DFT results

Crystal & Space group & Case & Theory & Remark & ΔH relative to P-3m1 [meV atom⁻¹] \\
\hline
CoCu & P4/nmm, No. 129 & at 10 GPa & PBEsol+SOC & doubtful: it includes the strain energy of another functional's geometry & 48.89 \\